DFT results

1. monoclinic Sm₂YAu₃Sb₄ (space group Cc): r²SCAN enthalpy of formation -0.97 eV per atom